[r2SCAN+rVV10] USb2O6 (space group C2/m), (11-1) surface, ending in 2 O over O, from the bulk band edges: electron affinity = 4.86 eV
[r2SCAN with HSE06 band edges] α-Li₂O, Li-site vanadium: (+1/0) defect level above the top of the valence band = 4.73 eV, (+1/0) defect level below the bottom of the conduction band = 1.93 eV, (0/-1) defect level above the top of the valence band = 5.76 eV, (0/-1) defect level below the bottom of the conduction band = 0.90 eV